DFT results

tetragonal IrMoTa2 in P4/mmm, #123, on the lattice of Ta2MoCo by r2SCAN+rVV10 -> DOS within ~0.2 eV of E_F 0.557 states/eV per atom, average band velocity magnitude at E_F 5.241 10⁵ m/s
In4AuSb5 in I-4 by PET-MAD-S 1.6 (machine-learned potential) -> compression modulus 48 GPa
Mg3Sc2O6 in R3m by r2SCAN+D3(BJ)-ATM -> calculated VBM–CBM gap 3.02 eV
K2NiF4-type calcium orthosilicate in I4/mmm, #139, +3% biaxial strain in the (100) plane by ωB97X -> calculated E_g^dir 12.09 eV
trigonal Ga6N3PAs2 in P31m, #157 by DFT-r2SCAN (remark: without LO-TO splitting) -> top zone-centre optical mode 580 cm-1
Sr2RuN2 in I4/mmm by MACE-MPA-0 (machine-learned potential) -> elastic modulus C44 21.18 GPa, VRH Poisson's ratio 0.281, speed of sound (longitudinal, polycrystalline) 4.468 km/s, transverse sound velocity v_t of the polycrystalline aggregate 2.466 km/s, θ_D from the mean sound velocity 304.3 K
trigonal La2BaSe3 in P-3m1, #164 by TASK -> DOS within ~0.2 eV of E_F 0.405 states/eV per atom
tetragonal Mg4GeSe5 in I4/m, #87 by DFT-PBEsol -> E_f -1.05 eV atom⁻¹
AlLaZnIn2 in I-4m2, on the lattice of MgLaZnIn2 by OFR2 -> calculated VBM–CBM gap 0.00 eV
monoclinic ZrTe2S in P21/m, #11 by vdW-DF-cx -> DOS within ~0.2 eV of E_F 0.200 states/eV per atom
monoclinic Y4Si3Ge in Cm, #8 by rev-vdW-DF2 (remark: doubtful: it includes the strain energy of another functional's geometry) -> E_mix (ref. YSi and YGe, both Cmcm) 5.556 meV/atom
tetragonal Sc2Rb2F4Br3Cl in I4mm, #107 by DFT-r2SCAN -> m_h* (harmonic average over directions) 1.571 mₑ, highest Γ-point phonon frequency of the simulation cell 559.6 cm-1, E_mix (ref. RbScF2Cl2 and RbScF2Br2, both P4/mmm) 2.161 meV/atom
tetragonal LaPtGe2Sn in I4mm, #107 by DFT-PBEsol -> calculated VBM–CBM gap 0.00 eV
Hg3GeS4 in P1 by HSE06+D3(BJ) -> E_f -0.37 eV atom⁻¹
cubic Hf4CF3 in Pm-3m, #221 by SevenNet-l3i5 (machine-learned potential) -> minimum optical phonon frequency ω_min at the Γ point (imaginary modes negative) -55.29 cm-1
Ta2Mo in Fmmm by DFT (LDA) -> DOS within ~0.2 eV of E_F 0.903 states/eV per atom, average band velocity magnitude at E_F 5.846 10⁵ m/s
orthorhombic Hf2MgO5 in Cmcm, #63 by DFT-PBEsol -> cell volume per atom 13.2 Å^3/atom
orthorhombic Ag3Pd5 in Cmmm, #65, +1.6% uniaxial strain along [010] by DFT-HSE06 -> DOS within ~0.2 eV of E_F 0.463 states/eV per atom, E_strained − E_unstrained 1.014 meV/atom, uniaxial normal stress (compression negative) 1.436 GPa
α-Bi2O3 in P21/c, at 5 GPa by DFT-r2SCAN -> first-shell O bond distance (max.) 2.512 Å, dilatation ΔV/V -6.888 %
monoclinic Al2Ga2Te3Se3 in Cm, #8 by rVV10 -> minimum optical phonon frequency ω_min at the Γ point (imaginary modes negative) 34.44 cm-1
rhombohedral lead metastannate in R-3, #148, at 6 GPa by DFT-PBEsol -> static dielectric constant κ 15.5; vs experiment: PbSnO3 (phase not stated) at ambient pressure: static permittivity = 12 (ceramic, 293 K, at 1 MHz, high dielectric loss)
Ga5As4Sb in I-4m2 by PET-OMat-S (machine-learned potential) -> elastic modulus C44 44.83 GPa, VRH Poisson's ratio 0.239, theoretical Vickers hardness (H_v, empirical model) 5.319 GPa, speed of sound (longitudinal, polycrystalline) 4.483 km/s, transverse sound velocity v_t of the polycrystalline aggregate 2.626 km/s, θ_D from the mean sound velocity 296.3 K
orthorhombic HgLiCsTe2 in Cmme, #67 by DFT-r2SCAN (remark: doubtful) -> m_h* (harmonic average over directions) 1.335 mₑ
Rb2HfIBr5 in I4mm by HSE06+BSE -> lowest direct exciton binding energy 1.097 eV, first bright exciton energy E_X 2.845 eV, refractive index at 589 nm including excitonic effects 2.152